Simulation summary

PBEsol + Landauer transport gives the hcp Ru (11-21)[1-100] symmetrical tilt grain boundary containing B (interstitially segregated, 1.19 solute atoms per square nanometre) (remark: the same calculation in r2SCAN missed its lab check on pure metals' clean boundaries; may not be converged) a specific resistance added to the clean boundary's of 0.076 fΩ m², a specific resistance of 0.473 fΩ m², a mean electron reflection probability of 42.5 % and a Landauer conductance per area of 0.8974 ×10¹⁵ S/m².

PBEsol + Landauer transport predicts that H solute at the Σ19(116)[1-10] symmetric tilt GB in bcc Mo (interstitially segregated, 3.27 solute atoms per square nanometre) (remark: the same calculation in r2SCAN missed its lab check on pure metals' clean boundaries; may not be converged) has a specific resistance added to the clean boundary's of -0.030 fΩ m², a specific resistance of 0.790 fΩ m², a mean electron reflection probability of 50.2 % and a Landauer conductance per area of 0.6352 ×10¹⁵ S/m².

LAK + Landauer transport gives Sc at the Σ9 (221)[1-10] symmetric tilt boundary in face-centred cubic Cu (substitutional solute on the Cu site, 5.21 atoms nm⁻²) (remark: the same calculation in r2SCAN missed its lab check on pure metals' clean boundaries; the solute changed the boundary's structure; may not be converged) a specific resistance added to the clean boundary's of 0.27 fΩ m², a specific resistance of 0.524 fΩ m², a mean electron reflection probability of 37.4 % and a Landauer conductance per area of 0.7132 ×10¹⁵ S/m².

PBEsol + Landauer transport predicts that the Σ3 (112) symmetric tilt grain boundary about the [1-10] axis in CsCl-type NiAl, with Mo substituting for Al (areal solute density 2.49 atoms/nm²) (remark: the same calculation in r2SCAN missed its lab check on pure metals' clean boundaries; may not be converged) has a specific resistance added to the clean boundary's of 0.568 fΩ m², a specific resistance of 0.849 fΩ m², a mean electron reflection probability of 47.1 % and a Landauer conductance per area of 0.5549 ×10¹⁵ S/m².

r2SCAN + Landauer transport predicts that silicon substituted for nickel at the (110) twin boundary in MnP-structured NiSi (areal solute density 1.47 atoms/nm²) (remark: this method missed its lab check on pure metals' clean boundaries; may not be converged) has a specific resistance added to the clean boundary's of 0.040 fΩ m², a specific resistance of 1.21 fΩ m², a mean electron reflection probability of 42.3 % and a Landauer conductance per area of 0.3490 ×10¹⁵ S/m².

PBEsol + Landauer transport gives Cl substituting for Ru at the Σ3 (112)[1-10] symmetric tilt grain boundary in CsCl-type RuAl (4.59 solute atoms per nm²) (remark: the same calculation in r2SCAN missed its lab check on pure metals' clean boundaries; may not be converged) a specific resistance added to the clean boundary's of 2.13 fΩ m², a specific resistance of 2.75 fΩ m², a mean electron reflection probability of 79.0 % and a Landauer conductance per area of 0.2872 ×10¹⁵ S/m².

PBEsol + Landauer transport predicts that the L12 Al3Sc Σ5 (310)[001] symmetric tilt boundary with Ti replacing Al (areal solute density 0.95 atoms/nm²) (remark: the same calculation in r2SCAN missed its lab check on pure metals' clean boundaries; what a magnetic solute adds depends strongly on the functional; the functionals differ on the solute's moment; may not be converged; its magnetic state is unsure) has a specific resistance added to the clean boundary's of 0.11 fΩ m², a specific resistance of 1.87 fΩ m², a mean electron reflection probability of 52.1 % and a Landauer conductance per area of 0.2784 ×10¹⁵ S/m².

PBEsol + Landauer transport predicts that B at the Σ5 (210)[001] symmetric tilt grain boundary in fcc Rh (interstitial, 3.1 solute atoms per nm²) (remark: the same calculation in r2SCAN missed its lab check on pure metals' clean boundaries; may not be converged) has a specific resistance added to the clean boundary's of 0.037 fΩ m², a specific resistance of 0.355 fΩ m², a mean electron reflection probability of 45.4 % and a Landauer conductance per area of 1.280 ×10¹⁵ S/m².

PBEsol + SOC + Landauer transport gives S at the Σ3 (112)[1-10] symmetric tilt grain boundary in fcc Ir (substituting for Ir, 2.76 solute atoms per nm²) (remark: the same calculation in r2SCAN missed its lab check on pure metals' clean boundaries; may not be converged) a specific resistance added to the clean boundary's of 0.117 fΩ m², a specific resistance of 0.718 fΩ m², a mean electron reflection probability of 57.7 % and a Landauer conductance per area of 0.8037 ×10¹⁵ S/m².